Calculated properties

subsurface interstitial Si under the Al-terminated Al3Ti(110) surface (1.4 Si atoms/nm², most stable site 2.15 to 5 Å deep) was studied in rev-vdW-DF2 (remark: metastable, as a structure with a displaced host atom lies over 1 eV lower), where its vertical position of Si above the clean surface's outermost atoms equals -3.90 Å, its d_min(Si–Al) equals 2.31 Å, its d_min(Si–Ti) equals 2.79 Å and its Bader net atomic charge Q(Si) equals -2.92 e.